Simulation summary

| compound | space group | system | method | remark | result |
|---|---|---|---|---|---|
| scandium monogermanide(111) surface | Cmcm | - | DFT-PBEsol | - | work function 4.2 eV |
| NiAs-type PtSb | - | neutral platinum monovacancy ($\mathrm{V_{Pt}}$) | r²SCAN with the RPA's correction | - | energy of a vacancy of Pt with the RPA's correction 0.79 eV |
| Nb4B3C2 | Cmcm | (010) surface | DFT-r2SCAN | - | surface energy 1.6 J/m² |
| Mn$_{3}$Fe(110) surface | Pmmm | - | DFT-r2SCAN | - | surface energy 1.8 J/m² |
| dititanium nitride(21$\bar{3}$1) surface | P$\bar{3}$1m | - | DFT-r2SCAN | - | surface energy 2.4 J/m² |
| Ag3AsSe4 | P-43m | - | DFT-r2SCAN | - | net moment 0.0 μB per atom |
| cubic lanthanum aluminium oxide(110) surface | - | - | G0W0@r²SCAN, with the vacuum from r²SCAN | about 1.4 eV less on a face of like energy; the crystal distorts in a learned potential | electron affinity by G0W0 at the most stable face 2.45 eV; ionisation energy by G0W0 at the most stable face 7.77 eV |
| monoclinic MoErB3 | P2_1/m, monoclinic | (10-1) facet | BEEF-vdW, on RPBE's structures | - | adsorption energy of H by BEEF-vdW -1.10 eV; adsorption energy of CO by BEEF-vdW -2.07 eV; adsorption energy of H less that of CO by BEEF-vdW 0.97 eV |
| Cu$_{2}$HgSnSe$_{2}$S$_{2}$ | C2 | - | r²SCAN+rVV10 | - | volume 23 Å³ per atom |
| Pd$_{13}$Al$_{2}$(113) surface | P$\bar{1}$ | - | DFT-PBEsol | - | work function 5.2 eV |
| Ti$_{8}$O$_{9}$ | C2/m | - | DFT-r2SCAN | - | net moment 0.0 μB per atom |
| Tl$_{2}$CdBr$_{2}$Cl$_{2}$ | Ama2 | - | r²SCAN+rVV10 | - | binding energy of a hydrogen-like acceptor 148.2 meV; orbital radius of a hydrogen-like acceptor 4.7 Å; binding energy of a hydrogen-like donor 150.1 meV; orbital radius of a hydrogen-like donor 4.7 Å; static permittivity that screens a point charge 12.6 |
| Dy$_{2}$PdGe | P2$_{1}$/m | - | DFT-r2SCAN | - | energy of formation -1.0 eV per atom |
| Ti$_{9}$C$_{2}$O$_{4}$(0001) surface | P$\bar{3}$c1 | - | DFT-r2SCAN | - | work function 4.2 eV |
| rhodochrosite (MnCO3) | R-3c | (10-14) surface | r²SCAN+U | - | surface energy 0.5 J/m² |
| Cu$_{2}$HgSiTe$_{2}$Se$_{2}$ | C2 | - | DFT-HSE06 | - | volume 25 Å³ per atom |
| ordered Ta$_{0.5}$Nb$_{2.5}$C$_{2}$(001) surface | C2/m | - | DFT-r2SCAN | - | work function 3.3 eV |
| InV2O5 | Cmcm | - | r²SCAN+U | - | energy of formation -2.3 eV per atom |
| Ba$_{3}$Ge$_{5}$(111) surface | Cmcm | - | RPBE | - | adsorption energy of whole N2 in RPBE -0.20 eV |
| Cu$_{2}$GaTe$_{3}$(051) surface | Imm2 | - | DFT-r2SCAN | - | surface energy 0.4 J/m² |
| Sm$_{2}$MgPdO$_{6}$ | P2$_{1}$/c | potassium substituting for samarium ($\mathrm{K_{Sm}}$) | r²SCAN, against HSE06's band edges | 4f levels left out | defect's deepest level, from the nearer band edge 0.85 eV |
| Ca$_{7}$MgNb$_{8}$F$_{48}$ | P$\bar{1}$ | - | DFT-r2SCAN | - | density 2.97 g/cm³; energy above competing phases 31 meV/atom; cohesive energy 5.32 eV/atom |
| Y5Zr3N8 | R-3m | interstitial B | DFT-r2SCAN | - | change of the cell's net moment with one B atom added 0.00 μB |
| Ca3Zn3Ga8 | Immm | (130) surface | DFT-r2SCAN | - | surface energy 0.8 J/m² |
| Ti$_{3}$NbC$_{4}$ | Cmmm | - | DFT-r2SCAN | - | net moment 0.0 μB per atom |
| Mg2Ge3O8 | R-3m | - | DFT-r2SCAN | - | volume 11 Å³ per atom |
| magnesium zirconium trioxide(01$\bar{1}$2) surface | R3c | - | r²SCAN+rVV10 | may be polar | surface energy 2.1 J/m² |
| Na$_{2}$SrO$_{2}$ | P$\bar{3}$m1 | hydrogen in an interstitial position ($\mathrm{H_{i}}$) | the study of a defect in DD-RSH-CAM (with r²SCAN+rVV10's lattice and size correction) | - | defect's acceptor level by DD-RSH-CAM, above the valence-band top 4.50 eV; defect's deepest level by DD-RSH-CAM, from the nearer band edge 1.74 eV; interstitial hydrogen's donor level below the conduction-band bottom, by DD-RSH-CAM 1.74 eV; formation energy of interstitial H⁺ at the valence-band top, from H2 gas, by DD-RSH-CAM -3.13 eV |
| Ag$_{2}$PbHgTe$_{3}$S(111) surface | Cm | - | r²SCAN+rVV10 | - | surface energy 0.3 J/m² |
| CaTi$_{3}$O$_{7}$ | Pnma | - | DFT-HSE06 | - | theoretical band gap 4.6 eV |
| SbB3O6 | C2 | - | G0W0 with the Bethe-Salpeter equation (from r²SCAN) | estimated for the indirect exciton, with the direct one at 6.02 eV | theoretical optical gap by G0W0 and the Bethe-Salpeter equation 5.45 eV |
| Hf$_{2}$V$_{3}$Co | R$\bar{3}$m | - | DFT-r2SCAN | - | shear modulus 69 GPa; Young's modulus 183 GPa |